{"formula": "HfCo6Ge6", "sg": "No. 191", "xc": "DFT-r2SCAN", "average Bader volume of Hf [Å3]": 13.1, "average Bader volume of Co [Å3]": 11.2, "average Bader volume of Ge [Å3]": 14.4}
{"formula": "Hf3Ru2Cu", "sg": "No. 123", "xc": "DFT-r2SCAN", "average Bader volume of Hf [Å3]": 13.6, "average Bader volume of Ru [Å3]": 21.2, "average Bader volume of Cu [Å3]": 17.9}
{"formula": "Y8Sn3Te4Se", "sg": "No. 166", "xc": "r2SCAN+rVV10", "average Bader volume of Y [Å3]": 17.2, "average Bader volume of Sn [Å3]": 41.5, "average Bader volume of Te [Å3]": 41.7, "average Bader volume of Se [Å3]": 34.7}
{"formula": "Mg14MnZn", "sg": "P-6m2", "xc": "DFT-r2SCAN", "average Bader volume of Mg [Å3]": 15.9, "average Bader volume of Mn [Å3]": 59.5, "average Bader volume of Zn [Å3]": 42.3}
{"formula": "BaAg4F12", "sg": "No. 229", "xc": "DFT-r2SCAN", "average Bader volume of Ag [Å3]": 13.6, "average Bader volume of Ba [Å3]": 22.0, "average Bader volume of F [Å3]": 14.9}
{"formula": "C20H13N3S", "sg": "P-1", "xc": "r2SCAN+rVV10", "average Bader volume of C [Å3]": 10.7, "average Bader volume of H [Å3]": 6.7, "average Bader volume of N [Å3]": 13.4, "average Bader volume of S [Å3]": 26.9}
{"formula": "YMg7Zn5", "sg": "No. 44", "xc": "DFT-r2SCAN", "average Bader volume of Y [Å3]": 20.2, "average Bader volume of Mg [Å3]": 8.7, "average Bader volume of Zn [Å3]": 31.2}
{"formula": "Ba3CaPt8", "sg": "No. 160", "xc": "DFT-r2SCAN", "average Bader volume of Ba [Å3]": 21.5, "average Bader volume of Ca [Å3]": 13.1, "average Bader volume of Pt [Å3]": 21.2}
{"formula": "Li2Ni3O6", "sg": "P-1", "xc": "r2SCAN+U", "average Bader volume of Li [Å3]": 3.0, "average Bader volume of Ni [Å3]": 7.1, "average Bader volume of O [Å3]": 12.1}
{"formula": "C14H12N4O3S", "sg": "P21", "xc": "r2SCAN+rVV10", "average Bader volume of C [Å3]": 9.5, "average Bader volume of H [Å3]": 5.8, "average Bader volume of O [Å3]": 15.8, "average Bader volume of N [Å3]": 13.2, "average Bader volume of S [Å3]": 14.8}
{"formula": "Mg", "sg": "No. 194", "xc": "DFT-r2SCAN", "average Bader volume of Mg [Å3]": 21.5}
{"formula": "ZnGa8Al6", "sg": "No. 147", "xc": "DFT-r2SCAN", "average Bader volume of Zn [Å3]": 22.1, "average Bader volume of Ga [Å3]": 21.7, "average Bader volume of Al [Å3]": 12.4}
{"formula": "C6H7ClCoN2O3", "sg": "P21/c", "xc": "r2SCAN+rVV10", "average Bader volume of Co [Å3]": 9.4, "average Bader volume of C [Å3]": 8.3, "average Bader volume of O [Å3]": 14.9, "average Bader volume of N [Å3]": 12.5, "average Bader volume of H [Å3]": 5.5, "average Bader volume of Cl [Å3]": 32.7}
{"formula": "Ta2Nb4Ga3C3", "sg": "No. 15", "xc": "DFT-r2SCAN", "average Bader volume of Ta [Å3]": 13.9, "average Bader volume of Nb [Å3]": 13.6, "average Bader volume of Ga [Å3]": 19.0, "average Bader volume of C [Å3]": 11.1}
{"formula": "Au6GaSn2", "sg": "No. 12", "xc": "DFT-r2SCAN", "average Bader volume of Au [Å3]": 22.5, "average Bader volume of Ga [Å3]": 12.6, "average Bader volume of Sn [Å3]": 22.4}
{"formula": "Ca2CoHfO6", "sg": "P21/c", "xc": "r2SCAN+U", "average Bader volume of Ca [Å3]": 11.3, "average Bader volume of Co [Å3]": 6.6, "average Bader volume of Hf [Å3]": 9.6, "average Bader volume of O [Å3]": 12.4}
{"formula": "BaAl2Se4", "sg": "I422", "xc": "r2SCAN+rVV10", "average Bader volume of Ba [Å3]": 28.1, "average Bader volume of Al [Å3]": 6.0, "average Bader volume of Se [Å3]": 39.0}
{"formula": "Au2InTe3", "sg": "No. 9", "xc": "r2SCAN+rVV10", "average Bader volume of Au [Å3]": 28.8, "average Bader volume of In [Å3]": 25.1, "average Bader volume of Te [Å3]": 35.4}
{"formula": "MnPt8Al2", "sg": "No. 12", "xc": "DFT-r2SCAN", "average Bader volume of Mn [Å3]": 10.0, "average Bader volume of Pt [Å3]": 18.1, "average Bader volume of Al [Å3]": 4.7}
{"formula": "K3NaZn2Ge2", "sg": "No. 6", "xc": "DFT-r2SCAN", "average Bader volume of K [Å3]": 23.8, "average Bader volume of Na [Å3]": 13.2, "average Bader volume of Zn [Å3]": 28.4, "average Bader volume of Ge [Å3]": 46.0}
{"formula": "Y4PdBi", "sg": "No. 11", "xc": "DFT-r2SCAN", "average Bader volume of Y [Å3]": 21.9, "average Bader volume of Pd [Å3]": 38.5, "average Bader volume of Bi [Å3]": 45.5}
{"formula": "Cu3Au3Ga", "sg": "No. 176", "xc": "DFT-r2SCAN", "average Bader volume of Cu [Å3]": 11.8, "average Bader volume of Au [Å3]": 18.3, "average Bader volume of Ga [Å3]": 12.9}
{"formula": "La2AuTe", "sg": "Cmcm", "xc": "r2SCAN+rVV10", "average Bader volume of La [Å3]": 24.3, "average Bader volume of Au [Å3]": 33.5, "average Bader volume of Te [Å3]": 40.7}
{"formula": "Sr7CaMn2Fe6O24", "sg": "Amm2", "xc": "r2SCAN+U", "average Bader volume of Sr [Å3]": 14.9, "average Bader volume of Ca [Å3]": 11.8, "average Bader volume of Mn [Å3]": 6.7, "average Bader volume of Fe [Å3]": 6.6, "average Bader volume of O [Å3]": 11.7}